Simulation summary

formula & symmetry & system & theory & remark & ΔE$_f$ [eV] \\
\hline
rhombohedral In$_4$Al$_3$P$_7$ & R3m & neutral O at an interstitial site (O$_\text{i}$), 42-atom host supercell, chemical potentials taken from the elemental phases & HSE06 & doubtful: it includes the strain energy of another functional's geometry & -2.40 \\